| crystal | symmetry | system | functional | remark | result |
|---|---|---|---|---|---|
| Si(100)-(2×1), with one Cl on each dimer atom | - | etch step (*Ge)2SiCl2 + Cl(g) → (*Ge)SiCl3 + *Ge• (Cl• breaking the Si-Ge back bond, from the Si side; once the site has reacted with 1 Cl2; Ge in place of two of the site's Si neighbours), 1.18 nm² cell | transition-state theory on HSE06-D3(BJ)//r2SCAN+rVV10 | this method missed its lab check on barriers; includes the strain of a crowded layer; semilocal DFT tends to lower or remove radicals' barriers; the path was followed in a higher electronic state; the saddle may be that of another motion | log10 of the rate constant of crossing the barrier in s⁻¹ (from the adsorbed state, 25 °C) 11.4; log10 of the rate constant of crossing the barrier in s⁻¹ (from the adsorbed state, 250 °C) 11.7; log10 of the rate constant of crossing the barrier in s⁻¹ (from the adsorbed state, 600 °C) 11.9 |
| amorphous InGaZnO4 of low density (5.53 g/cm³) | - | O atom (bonded to 3 In and 1 Zn; 3.14 Å from the defect) at an O vacancy holding two H (charge +2; as one H on metal and a hydroxyl; the missing O was bonded to 1 In and 2 Ga; nearest metals Ga at 1.7 Å, In at 2.2 Å, Ga at 2.5 Å, Zn at 3.0 Å and Ga at 3.5 Å) | r2SCAN | such values missed their lab check; a learned potential made the glass | quadrupole coupling C_Q of ¹⁷O 1.69 MHz; field-gradient asymmetry η 0.85 |
| monoclinic ZrO2 | P21/c | vacancy of O next to a vacancy of Zr, charge -1, spin 1/2, on the O site with 3 Zr at a mean 2.09 Å, about C1 symmetry, nucleus: O with 2 Zr at 2.15 to 2.22 Å, with the most spin | PBEsol on HSE06 geometries | this charge is never the stable one | isotropic ¹⁷O hyperfine coupling a -25.3 MHz; axial ¹⁷O hyperfine coupling b (A∥ = a + 2b) -106 MHz; quadrupole coupling eQVzz/h of ¹⁷O -12.1 MHz; net spin on the atom (in its Voronoi cell) 0.735 electrons |
| (benzene)(1,3-cyclohexadiene)ruthenium adsorbed on amorphous SiO2 with 4.1 OH per nm² | - | adsorbed as the whole molecule, 0.69 per square nanometre | rev-vdW-DF2//r2SCAN+rVV10 | the same calculation in r2SCAN+rVV10 missed its lab check; one small patch, and a learned potential made the glass; the surface is metastable, as it has a lower form | adsorption energy (negative if bound) -0.93 eV |
| NH3(ads) on Ir(111) with an initial EtCp coverage of 1.9 per nm² | - | periodic surface cell of 1.61 square nanometres | rev-vdW-DF2 | this method missed its lab check on clean surfaces | adsorption energy (negative if bound) -0.92 eV |
| ytterbium-doped Hf0.5Zr0.5O2, antipolar orthorhombic phase (Pbca), 6.25% of cation sites doped, 1.56% of oxygen sites vacant as compensation | - | unstressed, disorder represented by a single Hf15Zr15Yb2O63 quasirandom cell | r2SCAN | not checked against measurements | energy relative to the polar Pca21 phase -10.0 meV per formula unit |
| monoclinic HfO2 | P21/c | La on Hf's site next to a vacancy of O, on the O site with 3 Hf neighbours at a mean 2.08 Å, net spin 0 μB at charge +1 and 1 μB at charge 0 | HSE06 | the host also self-traps holes; such energies were too low in their lab check | vertical emission energy if radiative (hole capture at charge 0) 2.74 eV; vertical photoionization energy (hole release from charge +1) 5.23 eV |
| Si-O cleavage by aqueous HO2⁻ (O-O bond preserved) in a SiF3-OSiH3 cluster representing SiO2 | - | plus 3 explicit H2O, etchant conc. 1 M, proceeding associatively | r2SCAN-D4/SMD//B3LYP-D4 | this method missed its lab check | Gibbs energy of the fourth transition state relative to the separated reactants (3 H transfers, 25 °C) -22.9 kJ/mol; Gibbs energy of the fourth intermediate relative to the separated reactants (adduct, 25 °C) -26.5 kJ/mol; Gibbs energy of the product complex relative to the separated reactants (25 °C) -46.7 kJ/mol |
| asymmetric 41.0° grain boundary (1 -11 7)/(3 -3 1) (Σ57) in CsCl-type NiAl | - | - | r2SCAN + Landauer transport | this method missed its lab check on pure metals' clean boundaries; a form of nearly equal energy has another resistance | specific resistance 1.03 fΩ m²; mean electron reflection probability (incident from the (1 -11 7) grain) 51.0 %; mean electron reflection probability (incident from the (3 -3 1) grain) 52.0 %; Landauer conductance per area 0.5009 ×10¹⁵ S/m² |
| Si-Si bond cleavage in Si(OH)F2-SiH3 (a cluster model of silicon) by HF2⁻ in aqueous solution | - | plus 3 explicit H2O, etchant conc. 1 M, proceeding associatively | PBE0-D3(BJ)/SMD//B3LYP-D4 | this method missed its lab check | Gibbs energy barrier at 25 °C (largest rise from the reactants or any minimum reached first) 61.4 kJ/mol; log10 of the Eyring rate per bond in s⁻¹ (25 °C, 1 mol/L of etchant) 2.0 |
| H adsorbed on clean Ge(100)-p(2×2) with tilted dimers, 7.8 atoms/nm² | - | removal of one surface atom as GeH2(g), in-plane supercell area: 1.28 nm2 | rev-vdW-DF2//r2SCAN+rVV10 | not checked against measurements; a rebuilt layer, which a real surface needn't reach; an upper bound | removal energy (at the easiest site found, with any ligands taken from the surface) 3.29 eV |
| clean Ge(001)-2×1 | - | reaction C (adatom) + Ge (top layer) → C (top layer) + Ge (adatom) (an adatom's exchange into the top layer), 2.56 nm² cell | rev-vdW-DF2//r2SCAN+rVV10 | not checked against measurements | reaction energy -0.86 eV |
| β-Si3N4(0001) surface with 6.0 NH2 groups and 6.0 NH groups per nm² | - | etch step (*N)2(*NH)Si(OCH3) + H2O(g) → (*N)2Si(OCH3)(OH)···*NH2 (H2O adding across the Si-N back bond (to *NH)), lateral cell size: 1.50 nm² | rev-vdW-DF2//r2SCAN+rVV10 | not checked against measurements | adsorption energy before reaction (negative if bound) -0.48 eV; reaction energy (from the separated reactants to the product) 0.81 eV |
| amorphous Ga2O3 | - | Ga atom (bonded to 4 O; 2.25 Å from the defect) at an O vacancy holding two H (charge +2; as one H on metal and a hydroxyl; the missing O was bonded to 3 Ga; nearest metals Ga at 1.8 Å, Ga at 1.9 Å, Ga at 2.2 Å, Ga at 2.8 Å and Ga at 2.9 Å) | HSE06 on r2SCAN geometries | such values missed their lab check; a learned potential made the glass | quadrupole coupling C_Q of ⁷¹Ga 14.3 MHz |
| amorphous Al2O3 surface at a coverage of 7.2 F atoms per nm² | - | surface Al atom (bonded to F and 4 O, and to Cl of the adsorbate; 1.8 Å below the adsorbate-free surface's top heavy atom) beside intact adsorbed SiH2Cl2, adsorption density 0.90 nm⁻² | HSE06 ΔSCF on r2SCAN+rVV10 geometries | its lab check passed, but had no case like this; one small patch, and a learned potential made the glass; the surface is metastable, as it has a lower form | core-level Al 2p3/2 binding-energy shift (relative to the substrate's own line) 0.71 eV |
| SiF(NH2)⁺ + F + 2e⁻ channel in electron ionization of gaseous SiF2(NH2) | - | - | r2SCAN-D4//ωB97X-D3(BJ) | not checked against measurements | thermochemical threshold energy at 0 K 13.84 eV |
| ruthenium (Ru) | P6_3/mmc | substitutional Si on the Ru site at a prismatic ⟨a⟩ edge dislocation, 1/3⟨11-20⟩(1-100) slip system, line direction ξ = [0001], 1 defect per 8.5 Å of line length | PBEsol | the same calculation in r2SCAN missed its lab check in other metals | binding energy to the dislocation (positive if they attract) 1.53 eV |
| isolated neutral H–Xe diatomic system | - | lowest-energy electronic solution found | scalar-relativistic r2SCAN | - | highest occupied orbital energy (0.05 Å apart) -2.29 eV; highest occupied orbital energy (0.07 Å apart) -2.29 eV; highest occupied orbital energy (0.1 Å apart) -2.29 eV; highest occupied orbital energy (0.125 Å apart) -2.29 eV; highest occupied orbital energy (0.15 Å apart) -2.29 eV; highest occupied orbital energy (0.2 Å apart) -2.29 eV |
| SiHF2 adsorbed on the Mo(321) surface | - | - | rev-vdW-DF2 | this method missed its lab check | formation energy (against HF(g), SiH4(g) and H2(g)) -4.56 eV |
| the reaction Rh(CH2CHCH2)(CO)2* + H* → Rh(CO)2* + CH3CHCH2* on Si-terminated MnP-type RhSi(011) (axes b < a < c) | - | - | r2SCAN+rVV10//rev-vdW-DF2 | the same calculation in rev-vdW-DF2 missed its lab check; only an estimate, as no saddle converged | activation barrier from the separately adsorbed reactants 0.45 eV |
| Cu (111), bare | - | reaction HfCp2Cl2 → Hf(C5H5)2Cl* + Cl* (HfCp2Cl2 = dichlorobis(cyclopentadienyl)hafnium), 0.88 nm² periodic slab model | RPBE//r2SCAN+rVV10 | not checked against measurements | reaction energy (from the separated reactants to the adsorbed products) 1.66 eV |
| amorphous GaF3 | - | reaction Ga* + F* + Al(CH3)3(g) → Ga(CH3)* + AlF(CH3)2(g) at a top Ga atom (originally bonded to 5 F), in-plane supercell area: 1.39 nm2 | r2SCAN+rVV10 | not checked against measurements; one site of one small amorphous model | reaction energy of the ligand's uptake -1.74 eV |